Simulation summary

Calculations on in-plane Cl diffusion along the coincidence interface between Rh(111) and Si-terminated 3C-SiC(111) (matched at 4:3 surface cells, rotated by 30°, SiC strained by 0.7% and 0.7%) with r²SCAN (remark: this method missed its lab check; an idealized interface) yield a Cl_Rh–V_Rh pair migration barrier along [-101] of 2.53 eV and a Cl_Rh–V_Rh pair migration barrier along [1-21] of 2.53 eV.